InGaZnO₄ quenched into the amorphous state at 270 K ps⁻¹, O atom (bonded to 3 In and 1 Ga; 3.33 Å from the defect) at an O vacancy (charge 0; the missing O was bonded to 1 In and 2 Ga; nearest metals Ga at 1.7 Å, In at 2.0 Å, Ga at 2.1 Å, Ga at 3.0 Å and Zn at 3.3 Å) by r²SCAN (remark: not checked against measurements; a learned potential made the glass; with the core hole its sign may differ) → O 1s binding energy shift without final-state effects, relative to the O average in the defect-free film -0.15 eV, change in the atom's initial-state O 1s binding energy on introducing the defect -0.08 eV